formula; space group; case; method; remark; mean electron mass [m_e]
ordered Cu₃Ta₀.₅Nb₀.₅Se₄; P4̄2m; -; PBEsol; doubtful; 1.08
Sn₃CdO₄; C2/m; on the lattice of Sn3GeO4; LDA; -; 0.57